Computed values

Calculations on TlBa6Lu2Ta3O18 (I4/m) with r²SCAN yield a magnetization M of 0.00 Bohr magnetons per atom.

Calculations on triclinic Bi4Ti3O12 (bismuth titanate) (P-1) with PBEsol yield a magnetization M of 0.00 Bohr magnetons per atom.

With r²SCAN+rVV10, we obtain for tetragonal Cd2GeSiAs4 (I-4) a magnetization M of 0.00 Bohr magnetons per atom.

With r²SCAN, we obtain for orthorhombic CaTbScO4 (Pnma) (remark: 4f moments left out) a magnetization M of 0.00 Bohr magnetons per atom.

Calculations on LaAsP4 (P21/m) with r²SCAN yield a magnetization M of 0.00 Bohr magnetons per atom.

Calculations on rhombohedral CaNiO2 (R-3m) with r²SCAN+U yield a magnetization M of 0.00 Bohr magnetons per atom.

Calculations on monoclinic MgMn3Au2Te12 (P2/m) with r²SCAN (remark: the magnetic order is undecided) yield a magnetization M of 0.72 Bohr magnetons per atom.

Calculations on rhombohedral Ti3Re23Si3 (R3m) with r²SCAN yield a magnetization M of 0.00 Bohr magnetons per atom.

With HSEsol, we obtain for tetragonal Cu16Be7SnGeSi7Te32 (P-42m) a magnetization M of 0.00 Bohr magnetons per atom.

With r²SCAN+rVV10, we obtain for Na2Sr3NdCuZn4Si5 (R3m) (remark: 4f moments left out) a magnetization M of 0.00 Bohr magnetons per atom.

Calculations on W7Ge2 (I4/mmm) with r²SCAN yield a magnetization M of 0.00 Bohr magnetons per atom.

With r²SCAN+rVV10, we obtain for CsIr4Ga2Ge2 (I4/mmm) a magnetization M of 0.00 Bohr magnetons per atom.